{"formula": "tellurium trioxide", "sg": "P6322", "case": "substitutional vanadium on the Te site, 1/12 substitution", "xc": "mBEEF", "total magnetic moment per cell [μ_B]": 1, "maximum spin magnetic moment on a single atom [μ_B]": 0.160}
{"formula": "AgNCO", "sg": "P21/m", "case": "Se substituting for N, 1 in 12", "xc": "rVV10", "total magnetic moment per cell [μ_B]": 1, "maximum spin magnetic moment on a single atom [μ_B]": 0.157}
{"formula": "tetragonal SrTiO3", "sg": "I4/mcm", "case": "V substituting for Sr, 1 in 8", "xc": "r2SCAN", "total magnetic moment per cell [μ_B]": 3}
{"formula": "CuGa5O8", "sg": "F-43m", "case": "neutral point defect v_O (next to 1 Cu and 3 Ga), 28-atom host supercell", "xc": "HSE06", "total magnetic moment per cell [μ_B]": 0.000, "maximum spin magnetic moment on a single atom [μ_B]": 0.000}
{"formula": "KCdN3O6", "sg": "R3", "case": "point defect Sr_K, 1/4 substitution", "xc": "r²SCAN+D3(BJ)", "total magnetic moment per cell [μ_B]": 1, "maximum spin magnetic moment on a single atom [μ_B]": 0.084}
{"formula": "CaGa4O7", "sg": "C2/c", "case": "point defect Re_Ga (site 2 of 2), 1/8 substitution", "xc": "TASK", "total magnetic moment per cell [μ_B]": 2, "maximum spin magnetic moment on a single atom [μ_B]": 1.792}
{"formula": "BaPbCl4", "sg": "P4/mmm", "case": "neutral Pb vacancy, 24-atom cell", "xc": "r2SCAN", "total magnetic moment per cell [μ_B]": 1.937, "maximum spin magnetic moment on a single atom [μ_B]": 0.109}
{"formula": "ordered Ga0.75Al0.25P", "sg": "P-1", "case": "neutral point defect v_Al, 32-atom host supercell", "xc": "r²SCAN+D4", "remark": "doubtful: the moment doesn't fit the electron count, so bands are partly filled on this k-mesh", "total magnetic moment per cell [μ_B]": 0.571, "maximum spin magnetic moment on a single atom [μ_B]": 0.090}
{"formula": "Li4Ca3Si2N6", "sg": "C2/m", "case": "neutral point defect Li_Ca (8-fold site), 30-atom host supercell", "xc": "MGGAC", "remark": "doubtful: the moment doesn't fit the electron count, so bands are partly filled on this k-mesh", "total magnetic moment per cell [μ_B]": 0.690, "maximum spin magnetic moment on a single atom [μ_B]": 0.055}
{"formula": "rock salt tin selenide", "case": "point defect Co_Sn, dopant: Co, 12.5%", "xc": "PBEsol", "remark": "doubtful: the moment doesn't fit the electron count, so bands are partly filled on this k-mesh", "total magnetic moment per cell [μ_B]": 2.775, "maximum spin magnetic moment on a single atom [μ_B]": 1.944}
{"formula": "CsNiF3", "sg": "R3m", "case": "neutral Ni vacancy (site 2 of 2), 30-atom cell", "xc": "r²SCAN+rVV10", "total magnetic moment per cell [μ_B]": 4, "maximum spin magnetic moment on a single atom [μ_B]": 2.121}
{"formula": "Li7TaO6", "sg": "R3", "case": "point defect Co_Li (site 1 of 3), 1/14 substitution", "xc": "r²SCAN+rVV10", "total magnetic moment per cell [μ_B]": 2, "maximum spin magnetic moment on a single atom [μ_B]": 1.927}